Q: What does DFT (r2SCAN) give for Hf₆AuSn₂ in P-62m?
A: The mean Hf Bader volume is 18.1 Å3, the mean Au Bader volume is 27.2 Å3 and the mean Sn Bader volume is 28.9 Å3.

Task: estimate the DFT (r2SCAN) result for Ca2AgSn in P4/mmm.
Answer: mean Ca Bader volume 15.1 Å3, mean Ag Bader volume 34.1 Å3 and mean Sn Bader volume 42.1 Å3

Task: estimate the DFT (r2SCAN) result for Ca₂NiSi₃ in Fmmm.
Answer: mean Ca Bader volume 13.8 Å3, mean Ni Bader volume 20.1 Å3 and mean Si Bader volume 23.8 Å3

Q: What does DFT (r2SCAN) give for Rb5Tc2O6 in C2/c?
A: The mean Rb Bader volume is 26.7 Å3, the mean Tc Bader volume is 15.5 Å3 and the mean O Bader volume is 18.3 Å3.

Task: estimate the r²SCAN+rVV10 result for AgHg2NpO6 in P-1.
Answer: mean Ag Bader volume 17.7 Å3, mean Hg Bader volume 19.6 Å3, mean Np Bader volume 13.3 Å3 and mean O Bader volume 13.0 Å3

Task: estimate the r²SCAN+rVV10 result for Ba2Sr4Sb3O2 in I4/mmm.
Answer: mean Ba Bader volume 30.5 Å3, mean Sr Bader volume 19.7 Å3, mean Sb Bader volume 55.8 Å3 and mean O Bader volume 19.2 Å3

Task: estimate the r²SCAN+rVV10 result for Rb₂BaInAs₂ in Pmc2₁.
Answer: mean Rb Bader volume 30.1 Å3, mean Ba Bader volume 29.2 Å3, mean In Bader volume 30.1 Å3 and mean As Bader volume 41.8 Å3

Task: estimate the DFT (r2SCAN) result for Er₃Ag₃Ga₈ in Immm.
Answer: mean Er Bader volume 16.8 Å3, mean Ag Bader volume 19.4 Å3 and mean Ga Bader volume 18.7 Å3

Q: What does DFT (r2SCAN) give for RhZn₁₅ in P-6m2?
A: The mean Rh Bader volume is 17.9 Å3 and the mean Zn Bader volume is 13.6 Å3.

Task: estimate the DFT (r2SCAN) result for Ba2Pd6P3 in P-62m.
Answer: mean Ba Bader volume 23.7 Å3, mean Pd Bader volume 18.9 Å3 and mean P Bader volume 18.9 Å3

Task: estimate the DFT (r2SCAN) result for RbKAs₂O₆ in C2/c.
Answer: mean Rb Bader volume 25.1 Å3, mean K Bader volume 18.8 Å3, mean As Bader volume 8.6 Å3 and mean O Bader volume 17.7 Å3

Q: What does DFT (r2SCAN) give for Ra₂AmReO₆ in Fm-3m?
A: The mean Ra Bader volume is 25.6 Å3, the mean Am Bader volume is 16.6 Å3, the mean Re Bader volume is 10.2 Å3 and the mean O Bader volume is 13.2 Å3.

Q: What does DFT (r2SCAN) give for Mo₅Pt₄ in I4/mmm?
A: The mean Mo Bader volume is 13.6 Å3 and the mean Pt Bader volume is 17.5 Å3.

Task: estimate the r²SCAN+U result for Ca2MnRhO6 in P21/m.
Answer: mean Ca Bader volume 10.9 Å3, mean Mn Bader volume 6.8 Å3, mean Rh Bader volume 10.6 Å3 and mean O Bader volume 11.6 Å3

Task: estimate the DFT (r2SCAN) result for TaPd₅Al in P4/mmm.
Answer: mean Ta Bader volume 13.1 Å3, mean Pd Bader volume 18.0 Å3 and mean Al Bader volume 5.7 Å3

Task: estimate the r²SCAN+U+rVV10 result for Al2TiCl8 in C2/c.
Answer: mean Al Bader volume 4.6 Å3, mean Ti Bader volume 12.1 Å3 and mean Cl Bader volume 32.4 Å3

Q: What does DFT (r2SCAN) give for CdZnSeS in P3m1?
A: The mean Cd Bader volume is 20.7 Å3, the mean Zn Bader volume is 14.6 Å3, the mean Se Bader volume is 31.0 Å3 and the mean S Bader volume is 29.5 Å3.

Task: estimate the r²SCAN+rVV10 result for FrAuS in Cmcm.
Answer: mean Fr Bader volume 40.2 Å3, mean Au Bader volume 31.5 Å3 and mean S Bader volume 30.2 Å3

Q: What does DFT (r2SCAN) give for Cr2CAs in P63/mmc?
A: The mean Cr Bader volume is 9.0 Å3, the mean C Bader volume is 10.9 Å3 and the mean As Bader volume is 18.9 Å3.

Q: What does r²SCAN+rVV10 give for C₁₈H₄₈GeSi₃Sn in R3?
A: The mean Sn Bader volume is 20.7 Å3, the mean Ge Bader volume is 27.2 Å3, the mean Si Bader volume is 7.8 Å3, the mean C Bader volume is 12.1 Å3 and the mean H Bader volume is 7.4 Å3.

Q: What does DFT (r2SCAN) give for Ca₂MgPd₅Zn₂ in P4/mbm?
A: The mean Ca Bader volume is 13.0 Å3, the mean Mg Bader volume is 6.3 Å3, the mean Pd Bader volume is 23.5 Å3 and the mean Zn Bader volume is 13.0 Å3.

Task: estimate the DFT (r2SCAN) result for NiCuZnAl in P4mm.
Answer: mean Ni Bader volume 15.5 Å3, mean Cu Bader volume 14.8 Å3, mean Zn Bader volume 11.9 Å3 and mean Al Bader volume 6.4 Å3

Q: What does r²SCAN+rVV10 give for Tl₂BaTiS₄ in Pmn2₁?
A: The mean Tl Bader volume is 31.7 Å3, the mean Ba Bader volume is 29.6 Å3, the mean Ti Bader volume is 10.4 Å3 and the mean S Bader volume is 35.1 Å3.

Q: What does r²SCAN+rVV10 give for Y₆PtI₁₀ in P-1?
A: The mean Y Bader volume is 16.8 Å3, the mean Pt Bader volume is 41.7 Å3 and the mean I Bader volume is 48.1 Å3.